compound  symmetry  case  theory  result
HgSnAs2  I-42d  (103) surface  r2SCAN meta-GGA  surface energy per unit area 0.44 J/m²
BaSO$_{3}$ (11$\bar{2}$0) surface  R3m  -  r2SCAN meta-GGA  surface energy per unit area 0.27 J/m²
Ru$_{2}$ZrY$_{4}$N (111) surface  C2/c  -  r2SCAN meta-GGA  surface energy per unit area 1.41 J/m²
CaCl2  Fm-3m  (110) surface  r2SCAN meta-GGA  surface energy per unit area 0.28 J/m²
Sc2PdB3C3Bi  P-6  -  r2SCAN meta-GGA  incompressibility 113 GPa
ZrY$_{6}$N$_{7}$  R$\bar{3}$  -  r2SCAN meta-GGA  V/N 14.2 Å³ per atom
Cr$_{2}$BeS$_{4}$ (100) surface  Fd$\bar{3}$m  -  r2SCAN meta-GGA  IP 5.81 eV
Ag$_{2}$SiTe$_{2}$Se  Cmc2$_{1}$  -  HSEsol  ΔE$_{f}$ -0.19 eV/atom